{"formula": "inverse spinel Ga2MgO4", "sg": "Imma", "case": "Ga-site In (In_Ga) (6-fold site), sublattice concentration 1/8", "xc": "DFT-PBE", "remark": "doubtful: it includes the strain energy of another functional's geometry", "substitution energy [eV]": 1.26}
{"formula": "Sn2TiS6", "sg": "C2/m", "case": "2D form, 1L", "xc": "PET-OMAD-S+D3(BJ) (machine-learned potential)", "formation enthalpy [eV per atom]": -0.70}
{"formula": "CuY", "case": "(110) thin film, approx. thickness 7 Å, Zn instead of the outermost Y", "xc": "DFT-PBE", "mean NN distance [Å]": 2.706, "out-of-plane distance between the outermost atoms [Å]": 4.402, "distance from a substituted site to the nearest host atom in the film [Å]": 2.606}
{"formula": "PtK3O2", "sg": "P4_2/mnm", "case": "(100)-oriented surface, 6.3 Å thick", "xc": "DFT-PBE", "electronic density of states near the Fermi level (within about 0.2 eV) [states/eV per atom]": 1.487}